{"formula": "LiNbO3-type ZnTiO3", "sg": "R3c", "case": "Li on Zn's site", "xc": "r2SCAN with HSE06 band edges", "unpaired-electron count n_unp at a net charge of +2": 1, "unpaired-electron count n_unp at a net charge of +1": 0.00, "unpaired-electron count n_unp at a net charge of -1": 0.00}
{"formula": "CaGa2S4", "sg": "Fddd", "case": "S vacancy, site 32h at 0.0 0.25 0.67", "xc": "DD-RSH-CAM", "remark": "further charges may be stable", "transition level ε(2+/0) measured from the VBM [eV]": 2.19, "transition level ε(2+/0) measured down from the CBM [eV]": 2.51, "transition level ε(0/-) measured from the VBM [eV]": 3.62, "transition level ε(0/-) measured down from the CBM [eV]": 1.07, "transition level ε(-/2-) measured from the VBM [eV]": 3.78, "transition level ε(-/2-) measured down from the CBM [eV]": 0.91}
{"formula": "TiCuIn", "sg": "Cmcm", "case": "(001) surface, TiCuIn termination above TiCuIn", "xc": "r²SCAN", "average surface stress (fxx + fyy)/2 (positive in tension) [N/m]": 1.7}
{"formula": "Sr3IrO6", "sg": "R-3", "case": "(01-12) surface, Sr termination above 2 O, Sr and 2 O, from the bulk band edges", "xc": "HSE06", "valence band maximum below the vacuum level [eV]": 4.69}
{"formula": "Er(OH)3", "sg": "P63/m", "case": "(10-11) surface, ending in half a plane of H over O, half a plane of H and O, from the bulk band edges", "xc": "HSE06", "remark": "4f levels left out", "valence band maximum below the vacuum level [eV]": 6.04}
{"formula": "monoclinic HfO2", "sg": "P21/c", "case": "N on O's site next to Ti on Hf's site", "xc": "r²SCAN", "metastable transition level ε(4+/3+) measured from the VBM [eV]": 0.04, "metastable transition level ε(2+/+) measured from the VBM [eV]": 1.22, "metastable transition level ε(+/0) measured from the VBM [eV]": 1.10, "metastable transition level ε(0/-) measured from the VBM [eV]": 1.02}
{"formula": "ordered BaSe0.8S0.2", "sg": "Immm", "case": "(010) surface, Ba5Se4S termination above Ba5Se4S, from the bulk band edges", "xc": "r2SCAN+rVV10", "CBM depth below vacuum [eV]": 2.29}
{"formula": "ZrAl3-type Pd3In", "sg": "I4/mmm", "case": "(114) surface, ending in Pd3In over Pd3In", "xc": "r²SCAN", "outward displacement of the outermost Pd atoms relative to the slab centre [Å]": -0.05, "outward displacement of the outermost In atoms relative to the slab centre [Å]": 0.02}
{"formula": "β-Li3TaO4", "case": "substitutional F impurity at the O site (F_{O}), site (0.2, 0.12, 0.37), multiplicity 8, Wyckoff letter f", "xc": "r2SCAN with HSE06 band edges", "remark": "further charges may be stable", "no-phonon line energy for hole trapping by the defect in charge state 0 [eV]": 4.50, "Franck–Condon shift for hole capture at charge 0 [eV]": 1.36, "mean phonon energy Eph for capture of a hole by the 0 charge state [meV]": 68, "Huang–Rhys factor S (lower bound, hole capture, q = 0)": 19.9, "classical barrier height Eb for nonradiative h⁺ capture at q = 0 [eV]": 1.82, "PL band maximum ħω_max for radiative capture of a VBM hole in charge state 0 [eV]": 3.14}
{"formula": "(InxSc1−x)2O3 (x = 0.625)", "sg": "Ia-3", "case": "random alloy", "xc": "r²SCAN", "average nearest-neighbor distance d(In–O) [Å]": 2.18, "average nearest-neighbor distance d(Sc–O) [Å]": 2.13}
{"formula": "SrxAg1−xO (x = 0.967)", "sg": "Fm-3m", "case": "random alloy", "xc": "r²SCAN", "site-averaged size of the atomic-sphere spin moment on silver [μ_B]": 0.30}
{"formula": "CsSH", "sg": "I4/m", "case": "(101) surface, Cs termination above CsS2H, from the bulk band edges", "xc": "HSE06", "CBM depth below vacuum [eV]": 0.71}
{"formula": "SrNdCuS3", "sg": "Pnma", "case": "(001) surface, ending in Sr over S, from the bulk band edges", "xc": "r²SCAN", "remark": "4f levels left out", "CBM depth below vacuum [eV]": 1.69}
{"formula": "CsCdAuS2", "sg": "Cmme", "case": "(111) surface, ending in half a plane of Cs over half a plane of Au, half a plane of Cs and Cd, from the bulk band edges", "xc": "r2SCAN+rVV10", "CBM depth below vacuum [eV]": 1.90}
{"formula": "Ti2AlO", "sg": "P63/mmc", "case": "dilute B solute on O's site", "xc": "r²SCAN", "solution energy at the solubility limit [eV]": 0.46, "volume change ΔV [Å³ per solute atom]": 7.5}
{"formula": "GeBSe4", "sg": "I41/a", "xc": "r2SCAN+rVV10", "strain ε of the layer when freed from the bulk [%]": -0.3, "interlayer distance in the bulk crystal [Å]": 5.79, "min. interlayer contact length [Å]": 3.70}